DFT results

Sr3Ag4Sn7 (space group No. 12) / r²SCAN / 4d-projected local density of states at the Fermi level per eV per strontium atom 0.30 / 4d-projected local density of states at the Fermi level per eV per silver atom 0.062 / 5s-projected local density of states at the Fermi level per eV per tin atom 0.068 / 5p-projected local density of states at the Fermi level per eV per tin atom 0.41
Ca3Al5 (space group P63/mmc) / r²SCAN / (ρλ)_max (worst transport axis) 26.0 ×10⁻¹⁶ Ω m²